DFT results

orthorhombic Sr₃In₂P₄ (space group Pnnm, #58) was studied in G0W0 from r2SCAN, where its one-shot GW band gap equals 1.54 eV. monoclinic Ba₄DyO(BO₃)₃ (space group Cm, #8) was studied in G0W0 from r2SCAN (remark: 4f levels left out), where its one-shot GW band gap equals 6.37 eV.